Simulation summary

dissociative electron attachment to gas-phase Y(SiH3)Cl2 producing YCl2⁻ and SiH3 by PBE0-D3(BJ)//ωB97X-D3(BJ) (remark: not checked against measurements) => thermochemical threshold at 0 K 1.03 eV
wurtzite GaN with Sr on 25% of the cation sites and Hf on 25% of the cation sites, stress-free, one quasi-random Ga24Sr12Hf12N48 cell by r2SCAN (remark: the same calculation in r2SCAN+rVV10 missed its lab check) => ion-clamped dielectric constant perpendicular to c 5.94, ε∞ (E ∥ c) 6.01
α-cristobalite SiO2(101) with 4.9 Q³ silanols/nm², Ta atom (in C10H29N4Ta; bonded to 4 N, and to O of the surface) of reacted Ta(NtBu)(NMe2)3 (turned into C10H29N4Ta (with H2 from the slab, on O)), adsorbate coverage of 0.61 per nm² by HSE06 ΔSCF on r2SCAN+rVV10 geometries (remark: its lab check passed, but had no case like this; its calibration, in a metal, may not carry over; other products may be lower; less sure for a transition metal in a compound) => Ta 4f7/2 XPS binding energy referred to the vacuum level of the surface before adsorption and calibrated to a single measured peak 30.43 eV
cadmium selenide [F-43m], (111) extrinsic stacking fault by HSE06 on r2SCAN geometries (remark: not checked against measurements) => fault energy per unit area -1.0 mJ/m²
a 4-layer stack of BN in Ab Bc Ca Ac stacking, sites lettered from the bottom, anions in capitals by HSE06 on r2SCAN+rVV10 geometries (remark: not checked against measurements) => vacuum-aligned VBM at K (upper-side vacuum) -6.393 eV, fraction of the VBM probability density in layer 1 from the bottom 100 %, fraction of the VBM probability density in layer 2 from the bottom 0.00 %, fraction of the VBM probability density in layer 3 from the bottom 0.00 %, fraction of the VBM probability density in layer 4 from the bottom 0.00 %, CBM at M vs. vacuum (top surface) -0.982 eV
hydroxyl-covered monoclinic HfO2(-111) with OH densities of 2.3 nm⁻² (terminal) and 2.3 nm⁻² (bridging), Cl atom (bonded to Hf of the surface) of reacted HCl (split into Cl (on Hf) and H (on O)), adsorbate coverage of 0.76 per nm² by r2SCAN on r2SCAN+rVV10 geometries (remark: other products may be lower) => ground-state Bader charge of Cl -0.71 e, Q_Bader of Cl (final state, incl. core-hole charge) 0.05 e, number of electrons gained by the adsorbate on core-hole formation from Bader analysis, which overestimates the charge transfer 0.24
a shorted capacitor of tetragonal (P4mm) PbTiO3 (001) between V(001) electrodes, 16 cation planes thick, ending in TiO2 below and PbO above, bcc V strained to fit the film, abrupt single-domain model, polarized away from the top interface by PBEsol on r2SCAN+rVV10 geometries (remark: the same calculation in HSE06 missed its lab check; the electrode is strained by up to 7.9%; sensitive to the k-mesh; carriers spilled into the film in r2SCAN+rVV10, so barriers and fields reflect a pinned band edge, not the interface) => E_C − E_F at the interface that the polarisation points away from 0.00 eV, E_C − E_F at the interface that the polarisation points towards -0.32 eV, depth of the valence-band maximum below the electrode Fermi level (P away from the interface) 1.67 eV, Schottky barrier for holes Φ_Bp (P toward the contact) 1.98 eV
ligand exchange [Zn(H2O)6]²⁺ + C2H4NO2⁻ ⇄ [Zn(C2H4NO2)(H2O)4]⁺ + 2 H2O in aqueous medium, ligand, in any protonation state: glycinate by LC-ωPBE-D3(BJ)/SMD//B3LYP-D4 with no outer waters (remark: the same calculation in ωB97M-V/SMD missed its lab check; the method's mean absolute error on like measurements is 8.8 log units) => base-10 logarithm of the binding constant K at 25 °C 14.0
cyclic surface species [CH2CH2CHCHCH] on the Si termination of TaSi2(10-12) by rev-vdW-DF2 => net Bader charge of the adsorbate -1.31 e, Δφ on adsorption at 1.53 nm² per adsorbate -0.54 eV, top harmonic vibrational frequency of the adsorbed species 3000 1/cm
gallium arsenide [F-43m], Cd substituting for Ga at an extrinsic stacking fault (ESF) on (111), charge q = -1, vs. the same site in the bulk on the polar fault's lower-energy side by HSE06 on r2SCAN geometries (VASP) (remark: not checked against measurements; uncertain by about 0.005 eV from the potential step across the fault) => relative energy of the site in a cubic-stacked layer 1.2 Å from the fault centre towards the anion-terminated face 0.001 eV, E_seg (hexagonal stacking, 2.0 Å from the fault midplane toward the cation face) -0.020 eV, site energy at 4.5 Å from the fault center toward the anion face (hexagonal stacking) -0.024 eV
rhodium [Fm-3m], B–vacancy complex, equilibrium vacancies, 1 bar B2H6 + 1 bar H2, compound formation excluded by RPBE on rescaled r2SCAN geometries (remark: not checked against measurements) => common logarithm of the equilibrium B-to-host atom ratio in solid solution at 100 °C -5.9
bare Cu(111), reaction Co(CO)3(NO) → O* + C3CoNO3*, 0.88 nm² cell by r2SCAN+rVV10 (remark: not checked against measurements) => ΔE_r for forming the adsorbed products from the non-interacting reactants, with the surface annealed -2.06 eV
silicon, substitutional Ge dopant complexed with a substitutional N dopant (GeSi–NSi), +1 charge state, C_3v configuration by r2SCAN (remark: may depend on the cell's size and k-points) => ⟨d(N–Si)⟩ over 3 Si neighbors of the defect N 1.961 Å, net μ_spin 0 μ_B
scandium impurity at the (10-12)[1-210] symmetric tilt boundary in hexagonal close-packed ruthenium, most compressed Ru substitutional site, solute coverage 1/0.69 nm⁻² by r2SCAN (remark: this method missed its lab check) => ΔE_seg (bulk Ru substitutional reference, negative = exothermic segregation) 0.02 eV
gas-phase ion-pair formation e⁻ + Si(OH)(OMe)3 → Si(OH)(OMe)2⁺ + OCH3⁻ + e⁻ by PBE0-D3(BJ)//ωB97X-D3(BJ) (remark: not checked against measurements) => thermochemical threshold at 0 K 9.99 eV
reaction 1/2 [IrCl3]2(g) + 3 HCOOH(g) → Ir(s) + 3 CO2(g) + 3/2 H2(g) + 3 HCl(g) by r2SCAN+rVV10//rev-vdW-DF2 (remark: this method missed its lab check, putting depositions too far uphill) => reaction energy (electronic) -1.80 eV, Gibbs reaction energy at 200 °C, all gases at 1 bar each -4.63 eV, Gibbs reaction energy at 300 °C, all gases at 1 bar each -5.10 eV, Gibbs reaction energy at 400 °C, all gases at 1 bar each -5.58 eV